Simulation summary

Calculations on Ta5Nb3N12 in Pm with DFT-HSE06 (remark: doubtful: it includes the strain energy of another functional's geometry) yield an energy of mixing from Ta2N3 and Nb2N3 in the Pnma structure of -3.481 meV/atom.
With HISS, we obtain for Ta₃Nb₅N₁₂ in Pm, No. 6 (remark: doubtful: it includes the strain energy of another functional's geometry) an energy of mixing from Ta2N3 and Nb2N3 in the Pnma structure of -6.275 meV/atom.